DFT results

formula & space group & system & method & remark & result \\
\hline
h-BN & P63/mmc & B on N's site next to N on B's site, at the measured lattice, charge 0, atom: N with 2 B at 1.34 to 1.47 Å and 1 N at 1.43 Å, part of the defect & HSE06 ΔSCF on r2SCAN geometries & such values missed their lab check & N 1s XPS chemical shift relative to the defect-free host 1.07 eV \\
MgO & Fm-3m & Sc on Mg's site, net spin 0 μB at charge +1 and 1 μB at charge 0 & DD-r2SCAN & the carrier changes its orbital on the way; from an extrapolated curve; such barriers missed their lab check, and real ones can be far lower & classical barrier for electron capture at charge state +1 (configuration-coordinate diagram) 0.00 eV \\
Pt adatom on free-standing penta-PdSe$_{2}$ monolayer & - & - & rev-vdW-DF2 & the same atoms are lower as another defect; such values missed their lab check & (+/0) CTL above the VBM -0.14 eV; (+/0) CTL below the CBM 1.53 eV; absolute (+1/0) transition level (vacuum level = 0) -5.74 eV; (0/-) CTL above the VBM 1.12 eV; (0/-) CTL below the CBM 0.27 eV; absolute (0/-1) transition level (vacuum level = 0) -4.47 eV \\
aqueous exchange reaction with reactants H$_{3}$PO$_{4}$ + W(O)$_{2}$(OH)(NHW(O)$_{2}$(OH)) and products W(O)$_{2}$(OH)(OP(O)(OH)$_{2}$) + W(O)$_{2}$(OH)(NH$_{2}$) & - & in pure water, 1 M undissociated molecules, continuum solvation only & ωB97M-V/C-PCM//B3LYP-D4 & checked against only a few measurements & ΔG at 25 °C -30.3 kJ/mol \\
Ga-Zn-O in the amorphous phase (Ga:Zn at. ratio 1:1) & - & Ga atom (bonded to 5 O; 3.38 Å from the defect) at an O vacancy holding two H (charge 0; as two H on metals; the missing O was bonded to 2 Ga and 1 Zn; nearest metals Ga at 1.7 Å, Ga at 2.0 Å, Zn at 2.4 Å, Zn at 3.0 Å and Zn at 3.3 Å) & HSE06 on r2SCAN geometries & such values missed their lab check; a learned potential made the glass & ⁷¹Ga QCC (C_Q) -19.9 MHz \\
clean Mo(110) surface & - & surface Mo atom (bonded to 10 Mo, and to Co of the adsorbate; 0.1 Å above the adsorbate-free surface's top heavy atom) beside intact adsorbed CoCp2, coverage = 0.89/nm2 & RPBE ΔSCF on r2SCAN+rVV10 geometries & its lab check passed, but had no case like this; partly dissociated, with a bond stretched by over 18% & BE(Mo 3d5/2) relative to the Fermi edge with single-line experimental calibration 227.84 eV; Mo 3d5/2 BE shift from the substrate signal -0.06 eV \\
Si$_{2}$CN$_{4}$ & Aea2 & interstitial Ta atom & HSE & a lower state may be missing; a charge may not be stable; this method missed its lab check on levels & photoluminescence linewidth at 300 K for recombination of a conduction-band electron with the defect in charge state 0 0.77 eV \\
hydrolysis of Si-O in SiF$_{3}$-OGe(OH)$_{3}$ by H2O with H$_{3}$PO$_{4}$ assistance, in water, cluster model of the SiGe oxide & - & 1 M etchant, 3 more waters treated explicitly, associative channel & LC-ωPBE-D3(BJ)/SMD//B3LYP-D4 & this method missed its lab check & reactant-complex free energy at 25 °C, referenced to the free reactants 20.3 kJ/mol \\
shorted capacitor of wurtzite Al0.67Sc0.33N (0001) on Al(111) and under Ru(0001) & - & 8 cation planes thick, ordered alloy with zigzag chains of the rarer cation, fcc Al and hcp Ru strained to fit the film, abrupt single-domain model, at the bottom electrode & TASK on r2SCAN+rVV10 geometries & the same calculation in r2SCAN+rVV10 missed its lab check; an electrode reconstructed; includes any change in the interface's bonding & electron barrier with polarization pointing away from the electrode minus that with it pointing toward the electrode 0.00 eV \\
an O vacancy holding one H in amorphous Sn-Zn oxide (Sn:Zn = 1:2) & - & 12 sampled sites that can trap electrons, Fermi level at the conduction band minimum & HISS & a learned potential made the glass; not checked against measurements & percentage of sites whose stable charge state is +1 75 %; percentage of sites whose stable charge state is -1 25 % \\
O vacancy near the interface of HfO2/SiO2 on Si(001) (model 2) & - & 3.7 Å into amorphous HfO$_{2}$ from interface 3 (the second SiO$_{2}$/HfO$_{2}$ interface), site bonded to 3 Hf & HSE & one site in one model; shallow levels aren't counted; a lower structure may be missing & q for all E$_{F}$ within the Si band gap 2 e \\
shorted capacitor of tetragonal (P42/nmc) ZrO2 (100) between RuAl(110) electrodes & - & 8 cation planes thick, clamped to the polar phase's lattice, pseudocubic indices, fourfold axis in the plane along the polar phase's long axis, CsCl-type RuAl strained to fit the film, abrupt single-domain model & TASK on r2SCAN+rVV10 geometries & the same calculation in HSE06 missed its lab check & electron barrier height averaged over both interfaces 1.42 eV; (Φ$_{p}$,top + Φ$_{p}$,bottom)/2 3.91 eV \\